## CrThAsO6 [P-31c], (10-12) surface
r2SCAN+U results
surface energy: 1.2 J/m2

## Mo2CH [P-3m1], (01-11) surface
r2SCAN meta-GGA results
surface energy: 0.7 J/m2

## Ir3AlBi2 [P-62m]
r2SCAN meta-GGA results
density: 13.76 g/cm³
energy above competing phases: 501 meV/atom
cohesive energy: 4.78 eV/atom
states at Fermi level: 0.35 per eV per atom

## CdGaAsS [R3m], wavelength: 530, thickness: 600, diameter: 10, bias: 0.5, gap: G0W0, bands: semilocal
a photodiode's simulation (drift-diffusion, with G0W0's gap and AMSET on r2SCAN's bands) results
photodiode bandwidth: 90.95 GHz
quantum efficiency at 530 nm: 97 %
bandwidth-efficiency product: 88.58 GHz
saturation current density: 13542.1 A/cm²

## Mg2BeSiB2C2 (01-11) [P3m1]
r2SCAN meta-GGA results
surface energy: 1.8 J/m2

## (C2H6)(CH4)(HCl)2(PCl2F) [P1], (10-1) surface
r2SCAN+rVV10 results
surface energy: 0.1 J/m2

## Mg2HfB6 [P6/mmm]
r2SCAN, from the Fermi surface results
mean plasma frequency: 4.38 eV

## Y2Sc2Te3Se2S2 [P-1], temperature: 300
Boltzmann equation in r2SCAN results
mean lattice thermal conductivity at 300 K by the Boltzmann equation in r2SCAN: 1.99 W/(m K)
lattice thermal conductivity in its worst direction at 300 K by the Boltzmann equation in r2SCAN: 1.10 W/(m K)
ratio of the best direction's lattice thermal conductivity to the worst's at 300 K by the Boltzmann equation in r2SCAN: 2.35
share of the lattice thermal conductivity that is tunnelling between modes at 300 K by the Boltzmann equation in r2SCAN: 7.57 %

## Cs2CdGeTe4 [I-42m]
r2SCAN+rVV10 results
net moment: 0.0 μB/atom

## trirutile Ta2VO6
r2SCAN meta-GGA results
bulk modulus: 209 GPa

## Cd4SeS3 [P-43m]
r2SCAN meta-GGA results
density: 4.95 g/cm³
energy above competing phases: 7 meV/atom
cohesive energy: 2.75 eV/atom

## Rb3Y2ScSe6 [C2/m]
r2SCAN with the gap of HSE06, with independent particles results
film's extinction coefficient k at 193 nm: 1.30
film's refractive index n at 193 nm: 2.23